Simulation summary

We ran r2SCAN+rVV10 on r2SCAN geometries on cleavage along the (110) plane of carbon in Fd$\bar{3}$m, no. 227 (for a stepped cleave in a cell measuring 2.52 by 7.12 Å) (remark: not checked against measurements) and found that its relaxed work of separation (both faces together, for the lowest structure found in r2SCAN) is 10.57 J/m².

We ran r2SCAN+rVV10//rev-vdW-DF2 on the conversion of surface-bound MoOCl$_3$ and AlH$_3$ into surface-bound AlH$_3$Cl and MoOCl$_2$ on Mo(110) (remark: this method puts whole depositions too far uphill; a bond is so stretched that an adsorbate may be little more than its pieces) and found that its reaction energy (each species adsorbed separately) is 0.20 eV.

When an In atom (bonded to 5 O; 3.90 Å from the defect) at an O vacancy (charge 0; the missing O was bonded to 1 Ga and 2 Zn; nearest metals Zn at 1.4 Å, Zn at 1.6 Å, Ga at 1.6 Å, Zn at 3.5 Å and Ga at 3.6 Å) in underdense amorphous InGaZnO$_4$ of density 5.24 g/cm³ is calculated with LAK on r2SCAN geometries (remark: such values missed their lab check, which had only other elements; a learned potential made the glass), the quadrupole coupling C_Q of ¹¹⁵In is -195 MHz.

When an In atom (bonded to 5 O at 2.10 to 2.29 Å) in amorphous In-Ga oxide (In:Ga = 1:1) (defect-free, quenched sample 3) is calculated with r2SCAN with semicore states (remark: such values missed their lab check, which had only other elements; a learned potential made the glass), the quadrupole coupling C_Q of ¹¹⁵In is 442 MHz.

When the reaction Zn(C2H5)* + H* → Zn* + C2H6* on Ir(111) is calculated with optB88-vdW//rev-vdW-DF2 (remark: the same calculation in rev-vdW-DF2 missed its lab check), the activation barrier from the separately adsorbed reactants is 1.08 eV.

When a free-standing (001) film of 4 cation layers cut from polar orthorhombic (Pca21) Hf0.5Zr0.5O2 (polar axis c, Hf and Zr in alternate planes, with 2 H2O taken up on each face and 1 × (H⁺ taken off on the positive face and H⁺ added on the negative face) per 26 Å² cell) is calculated with r2SCAN+rVV10 (remark: not checked against measurements), the change from the bulk in the spacing between cation layers 1 and 2 (counted from the polarization's positive face) is -0.2 %, the change from the bulk in the spacing between cation layers 2 and 3 (counted from the polarization's positive face) is -0.2 % and the change from the bulk in the spacing between cation layers 3 and 4 (counted from the polarization's positive face) is -0.5 %.

When the reaction MoO2Cl2* + SiH3* → MoO2Cl* + SiH3Cl* on Si-terminated hexagonal MoSi2(10-11) is calculated with optB88-vdW//rev-vdW-DF2 (remark: this method puts whole depositions too far uphill), the reaction energy (each species adsorbed separately) is 0.36 eV.

When the N$_\text{i}$ defect in zinc telluride is calculated with r2SCAN+rVV10 with HSE06 band edges (remark: a lower state may be missing; a charge may not be stable), the lowest stable charge is -3 e.

We ran transition-state theory on r2SCAN+rVV10 on the reaction Hf(OtBu)4 → Hf(OtBu)3* + OtBu* (Hf(OtBu)4 = tetrakis(tert-butoxo)hafnium) at a full inhibitor layer of ethanol (bound by EtOH → C2H5O* + ½ H2; 6.7 per nm²), less one molecule per cell, on clean tungsten (110) surface (1.48 nm² supercell, gas pressure 10 Pa) (remark: not checked against measurements; a higher saddle may lie on the way; a product has no bond to the surface, and might desorb; an inhibitor lifts off the surface, over an unknown barrier; from a constrained structure, not a true saddle; includes a rearrangement of the surface; the inhibitors move aside, over an unknown barrier; the product can fall back, so it assumes a further step that takes 1 s; the reference layer relaxed to a lower form; with estimated vibrations) and found that its log10 of the net rate per site in s⁻¹, ignoring competing reactions (150 °C) is -30.4, its log10 of the net rate per site in s⁻¹, ignoring competing reactions (250 °C) is -28.8 and its log10 of the net rate per site in s⁻¹, ignoring competing reactions (350 °C) is -27.6.

We ran rev-vdW-DF2 on an ordered monolayer of the phosphonic acid C10H6F17O3P (R-PO(OH)2 → RPO3* + H2, R = 1H,1H,2H,2H-perfluorodecyl) on bare Cu(100) (2.25 molecules per nm², 1 per cell) (remark: this kind of calculation missed its lab check) and found that its monolayer thickness (from the uncoated surface's top atom to the molecules', not counting H) is 11.4 Å.

We ran a mean-field microkinetic model on rev-vdW-DF2 (worse than guessing on published processes) on thermal ALD of CoSi2 on Si-terminated CoSi2(111) from Co(CO)3(NO), then Si2Cl6, then H2 (doses: 10 Pa for 2 s then 100 Pa for 10 s then 100 Pa for 10 s, with 5 s purges) (remark: this model missed its lab check; the model has no sink for the precursor's carbon, so any that stays limits growth; no growth of CoSi2, with solid SiO2 favoured; that may be false, as this functional puts deposition too far uphill; not yet steady) and found that its net Co growth per cycle (300 °C) is 0.11 atoms/nm² and its net Si growth per cycle (300 °C) is 0.11 atoms/nm².

We ran LAK with a full core hole on r2SCAN geometries on an O atom (of a hydroxyl; neighbours In at 2.17 Å (which has 5 O), Zn at 2.26 Å (6 O), In at 2.27 Å (5 O); H at 0.971 Å; 0.97 Å from the defect) at interstitial H (charge +1; as a hydroxyl; nearest metals In at 2.5 Å, In at 2.6 Å, Zn at 2.7 Å, In at 2.8 Å and Zn at 2.8 Å) in amorphous mixed oxide of indium, gallium and zinc in the atomic proportions 1:1:2 (1 eV broadening, energies calibrated against the measured ZnO peak) (remark: not checked against measurements; a learned potential made the glass) and found that its peak cross-section of the O K-edge absorption (1st of 2 peaks) is 1.18 Mb and its peak cross-section of the O K-edge absorption (2nd of 2 peaks) is 1.04 Mb.

We ran r2SCAN+rVV10 on monoclinic (P21/c) Hf0.5Zr0.5O2 with Sc on 3.12% of the cation sites and Ta on 3.12% of the cation sites (stress-free, one quasi-random Hf15Zr15ScTaO64 cell) and found that its effective coordination number of Ta is 6.6, its mean bond length of Ta is 2.043 Å, its effective coordination number of O is 3.4 and its mean bond length of O is 2.131 Å.

We ran r2SCAN+rVV10//rev-vdW-DF2 on the surface reaction RuCl2(CO)3(ads) + AlCl2(ads) → RuCl(CO)3(ads) + AlCl3(ads) on Al-terminated RuAl(100) (remark: the same calculation in rev-vdW-DF2 missed its lab check; no saddle, as the path falls straight to the products) and found that its energy of the proposed path's top above the separately adsorbed reactants is 0.13 eV.

When the Sb$_\text{In}$ defect in indium monophosphide (charge-neutral) is calculated with r2SCAN, the on-site force constant of Sb (in any direction) is 7.5 eV/Å².

We ran optB88-vdW//r2SCAN+rVV10 on the reaction Ru(tmm)(CO)3 → Ru(tmm)(CO)2* + CO* (Ru(tmm)(CO)3 = tricarbonyl(trimethylenemethane)ruthenium) at a full inhibitor layer of butanethiol (bound by BuSH → C4H9S* + ½ H2; 5.6 per nm²) on bare TiN(100) surface (surface cell area 1.78 nm²) (remark: not checked against measurements; from a constrained structure, not a true saddle; its electronic state is in doubt; the inhibitors move aside, over an unknown barrier; the reference layer relaxed to a lower form) and found that its activation barrier (from the adsorbed state) is 5.87 eV.

We ran ωB97X-D3(BJ) on gaseous Ga(OEt) (name: ethoxogallium) and found that its Hirshfeld charge on the Ga atom is 0.28 e and its Hirshfeld charge on the ethoxo ligand is -0.28 e.

When tricarbonyl(cycloheptatriene)molybdenum adsorbed on a full inhibitor layer of butylphosphonic acid (bound by BuPO3H2 + OH* → PC4H10O3* + H2O; 3.4 per nm²) on a-SiO$_2$ with an OH site density of 4.1 sites/nm² (surface cell area 1.45 nm²) is calculated with r2SCAN+rVV10 (remark: not checked against measurements; one patch of a glass that a learned potential made; the slab has a lower form), the molecular adsorption energy (negative if bound) is -0.76 eV.

When Si dangling bond back-bonded to two Si and one O near the HfO$_2$/Si(001) interface (0.6 Å into the Si from interface 2, the lower (001) face of Si against HfO2, total charge 0, reaction: Si• + NH3 → Si-NH2 + H) is calculated with r2SCAN + transition-state theory with a kT/h prefactor (remark: one path at one site in one model; the bonds that change differ from those named; the released atom ends up bonded, not free; not checked against measurements), the log10 of the zero-point-corrected reverse rate per second (at 125 °C) is 6.9 and the log10 of the zero-point-corrected reverse rate per second (at 400 °C) is 9.6.

When the gas-phase reaction AlCl3(NCMe) → AlCl3 + MeCN (NCMe: acetonitrile) is calculated with CCSD(T)//PBE0-D3(BJ), the bond dissociation enthalpy at 298 K is 115.8 kJ/mol.

We ran r2SCAN+rVV10 on Re adatom on a free-standing 1H-WSe$_2$ monolayer with a V_Se2 column vacancy (top and bottom Se of the same column missing) (at its landing site) and found that its Bader charge of Re is -0.30 e, its Hirshfeld moment of Re is 0.57 μB, its net spin moment is 1 μB and its shortest Re-W distance is 2.39 Å.

When Si substituting for Sc at the coincidence interface of Al3Sc(111) with two sheets of graphene (solute density one per 0.87 nm², 3:16 coincidence cell, 30° rotation, graphene strained by 1.8% and 1.8%) is calculated with RPBE+D4 (remark: the same calculation in r2SCAN missed its lab check; an idealized interface, with no sites tried inside the graphene), the Rice-Wang change in the work of separation per solute atom (negative if embrittling) (solute on the Al3Sc fracture surface) is -0.25 eV.

When the PO(a) → O(a) + P(a) dissociation step on the Co(0001) facet is calculated with rev-vdW-DF2, the O-P distance in the transition state (breaking bond) is 1.96 Å, the magnitude of the transition state's imaginary frequency (rigid slab) is 259 cm-1, the net Bader charge on the adsorbate in the transition state is -0.75 e and the zero-point correction to the forward barrier is -0.04 eV.

We ran RPBE//rev-vdW-DF2 on the reaction Al(N(CH3)2)(EtCp)* → Al(EtCp)* + N(CH3)2* on Al/Ni-terminated NiAl(110) and found that its activation barrier from the adsorbed reactant is 0.58 eV.